At the PBEsol ΔSCF on r2SCAN+rVV10 geometries level, an I atom (bonded to Si of the surface) of reacted SiH2I2 (split into FH2ISi (with F from the slab, with no bond to the surface) and I (on Si)) on Si(100)-(2×1):F with F–Si–Si–F dimers (θ = 0.85 nm⁻²) (remark: not checked against measurements; other products may be lower) shows a chemical shift ΔE_b of the iodine 3d5/2 binding energy relative to iodine bonded to silicon in SiH2I2 vapour of -0.95 eV.